| Formula | System | Method | Remark | Areal density of O(film)–Ir(electrode) contacts [per nm²] | Shortest distance from a film oxygen atom to an electrode iridium atom [Å] | Average length of interfacial contacts between O atoms of the film and Ir atoms of the electrode [Å] | Areal density of Hf(film)–O(electrode) contacts [per nm²] | Shortest distance from a film hafnium atom to an electrode oxygen atom [Å] | Average length of interfacial contacts between Hf atoms of the film and O atoms of the electrode [Å] |
|---|---|---|---|---|---|---|---|---|---|
| ferroelectric Pca2_1 Hf0.5Zr0.5O2(001) film sandwiched between O-terminated IrO2(100) electrodes under short-circuit conditions | 8 cation planes thick, ordered alloy, rutile IrO2 strained to fit the film, abrupt single-domain model, polarization counted from cubic fluorite, with 1/2 O added for each outermost cation at its top interface, polarized toward the top interface, reached by spontaneous reversal from the opposite polarity, at the interface that the polarization points away from | r2SCAN+rVV10 | not checked against measurements; the film reconstructed here | 7.6 | 1.85 | 1.94 | 5.0 | 2.15 | 2.37 |